First-principles data

At the r2SCAN level, CoZr6Se2 (space group P-62m) shows an E_form of -0.8 eV/atom. According to r2SCAN, SnAgCa4N2 (space group Amm2) (+2.4% strain along [001], no Poisson relaxation) has a mean nearest-neighbor separation of 2.494 angstrom, a smallest first-neighbour distance of calcium of 2.393 angstrom and a maximum first-shell bond length around calcium of 2.525 angstrom. According to r2SCAN, BiSr4Br5 (space group C2/m) has a cell volume per atom of 39 A^3/atom. According to PBEsol+DMFT, Rh7Ir (space group Fm-3m) has a largest long-lived d-shell local moment in the paramagnetic state of 0.131 μ_B, a highest instantaneous on-site magnetic moment of the d electrons of 1.315 μ_B and a mass enhancement m*/m of 1.190. At the r2SCAN level, GeSi13 (space group Cm) (P = 1.5 GPa) (remark: doubtful) shows an effective mass of electrons of 0.26 m₀. According to OFR2, CdMnOS (space group Pmmn) (spins up-up-down-down) has a net spin moment of 0.0 Bohr magnetons per atom. According to HSE03, AlMn4W (space group F-43m) (remark: doubtful; without LO-TO splitting) has a highest phonon wavenumber at q = 0 (without LO–TO splitting) of 433 cm-1. According to r2SCAN+D3(BJ)-ATM, ScRuZn5 (space group P4/mmm) (+2.4% biaxial strain in the (001) plane) has a density of electronic states g(E) within roughly 0.2 eV on either side of the Fermi level of 0.580 states/eV per atom, a strain energy of 4.021 meV per atom and an average in-plane normal stress (+ tensile, − compressive) of 1.628 GPa. According to HSE06, TlAgRb2F6 (space group C2/m) (-1% [100] uniaxial strain) has a calculated minimum direct energy gap of 2.690 eV, a strain energy of 0.245 meV per atom and an axial stress under uniaxial loading (tensile positive) of -0.301 GPa. According to LDA, LaYRh2In4 (space group C2/m) has a density of electronic states g(E) within roughly 0.4 eV on either side of the Fermi level of 0.514 states/eV per atom. According to SevenNet-0 (machine-learned potential), MgSn3O4 (space group I4mm) (remark: doubtful: it includes the strain energy of another functional's geometry) has an E_form of -1.5 eV/atom. At the PET-MAD-S 1.6 (machine-learned potential) level, kesterite ZnAg2SiS4 (remark: without LO-TO splitting) shows a highest phonon wavenumber at q = 0 (without LO–TO splitting) of 473 cm-1. At the HSE06 level, TaLa2N3O (space group Immm) shows a calculated minimum direct energy gap of 1.263 eV, a direction-averaged hole mass mh (harmonic mean) of 0.383 m₀, a Voigt–Reuss–Hill shear modulus of 104.4 GPa, an E_VRH of 265.7 GPa, an isotropic Poisson ratio (VRH) of 0.273 and a vL (polycrystal) of 6.332 km s⁻¹. According to evGW0@r2SCAN, AuZnI3 (space group C2/m) (remark: doubtful: the cell's symmetry or starting geometry may have kept it from a lower structure) has a photon energy at which the absorption coefficient reaches 10 μm⁻¹ of 2.829 eV, a R(589 nm) of 19.91 %, a real refractive index (589 nm) of 2.611, an extinction coefficient κ (λ = 589 nm) of 0.018, a real refractive index (193 nm) of 2.390 and an extinction coefficient κ (λ = 193 nm) of 1.136. At the BLYP+D3 level, Sr2CaNP (space group Imma) shows an E_form of -1.3 eV/atom. At the vdW-DF-C09 level, rock-salt RbF (space group Fm-3m) (+2% uniaxial strain along [001]) (remark: doubtful) shows a direction-averaged hole mass mh (harmonic mean) of 2.610 m₀.